compound & space group & case & method & remark & result \\
\hline
lithium rubidium sulfate (RbLiSO$_4$) & #173 & - & r²SCAN & doubtful: it includes the strain energy of another functional's geometry & ΔH$_f$ -2.10 eV/atom \\
ZrTi3O8 & P-4m2 & -3.6% biaxial strain in the (110) plane, other dimensions held & GGA-PBE & doubtful & harmonic mean of the directional hole effective masses 1.988 m0 \\
O$_6$RuSr$_2$Zr & #87 & uniaxially strained by +3.6% along [100] & GGA-PBEsol & - & computed energy gap 0.00 eV \\
CdS$_3$Zn$_2$ & #146 & (0001) in-plane biaxial strain of +2% & GGA-PBE & - & strain along the (0001) plane normal -1.329 % \\
C$_3$O$_8$Ti & #65 & - & HSE & - & computed energy gap 2.00 eV \\
BiGe$_2$S$_8$Sb$_3$ & #8 & - & LDA & doubtful: it relaxed to a cell whose proportions differ from the given one's by over 8% & mean atomic volume 21.3 Å³ per atom \\
HfZrTi2S8 & Cmm2 & +2% biaxial strain in the (001) plane & GGA-PBE & - & mean atomic volume 22.0 Å³ per atom \\
In$_4$P$_3$Sb & #215 & - & LDA & - & mean atomic volume 26.9 Å³ per atom \\
HgMgSe$_2$ & #156 & P3m1 ordered phase, 25% dissimilar pairs & GGA-PBEsol & - & ΔE vs. P63mc order -4.530 meV atom⁻¹ \\
TaNbC & P3m1 & P3m1 order with 40% unlike pairs & GGA-PBE & - & lattice parameter a 3.127 Å; c 24.88 Å; volumetric mass density 11.27 g cm⁻³; average nearest-neighbor distance 2.195 Å \\
ClPZr & #115 & - & GGA-PBEsol & - & computed energy gap 0.42 eV \\
CdMg$_4$O$_5$ & #119 & - & GGA-PBEsol & - & electron band mass 0.34 m0 \\
Ga$_3$In$_2$Sc$_3$ & #187 & - & GGA-PBEsol & - & electronic density of states near the Fermi level (within about 0.2 eV) 0.832 states/eV per atom \\
CoIrSi$_4$ & #123 & - & PET-OMat-S (machine-learned potential) & - & shear modulus (VRH average) 51.02 GPa; E$_{VRH}$ 139.0 GPa; C11 242.2 GPa; C12 95.86 GPa; C13 155.1 GPa; C33 219.9 GPa \\
GeSi2N4 & Cc & -2.25% biaxial strain in the (001) plane & GGA-PBEsol & - & electron band mass 0.77 m0 \\
LiSbO2 & P3m1 & - & PBE+D3(BJ) & - & harmonic mean of the directional hole effective masses 0.378 m0 \\